First-principles data

formula  space group  functional  result
MoCrNi₂  I4/mmm, #139  DFT (r2SCAN)  ρ × λ (worst axis) 15.4 ×10⁻¹⁶ Ω m²
C₄H₇N₃O₃  P2₁/c, #14  r²SCAN+rVV10 shifted to the HSE06 gap  static refractive index n(0) 1.67; electronic part of the relative permittivity (εel) 2.78; real refractive index (589 nm) 1.69; long-wavelength Δn 0.316; birefringence at a wavelength of 589 nm 0.338; Abbe value 40
RbNbB₂O₆  Pmn2₁, #31  DFT (r2SCAN)  Vzz(Rb) 2.11 ×10²¹ V/m²; Rb quadrupolar asymmetry parameter ηQ 0.07; magnitude of the Rb quadrupole coupling constant 6.82 MHz; highest pure quadrupole resonance frequency of rubidium 3.41 MHz; Vzz(Nb) -2.21 ×10²¹ V/m²; Nb quadrupolar asymmetry parameter ηQ 0.68
SrIrGe2  Cmcm  DFT (r2SCAN)  ρ × λ (worst axis) 30.4 ×10⁻¹⁶ Ω m²
HgC₄N₂H₄Cl₂  Imma, #74  r²SCAN+rVV10 shifted to the HSE06 gap  direct-transition absorption onset at α = 1 × 10⁴ cm⁻¹ 3.60 eV; calculated energy difference ΔE (absorption onset minus band gap) 0.18 eV; direct-transition absorption onset at α = 10 × 10⁴ cm⁻¹ 4.91 eV; optical absorption coefficient for vertical transitions at a wavelength of 589 nm 0.00 per μm; theoretical maximum power conversion efficiency of a 0.5 μm thick solar cell from direct absorption 0.8 %
LaZn₉Ga₃  C2/m, #12  DFT (r2SCAN)  density of electronic states at εF 0.24 per eV per atom
AgNiCo₃O₈  C2/m, #12  r²SCAN+U  O 2p orbital occupancy per atom 4.9; band center ε_2p − E_VBM of occupied O states -3.77 eV
LiCrN₂  Pna2₁, #33  DFT (r2SCAN)  Cr 3d partial density of states at the Fermi level per eV per Cr atom 0.65; N 2p partial density of states at the Fermi level per eV per N atom 0.18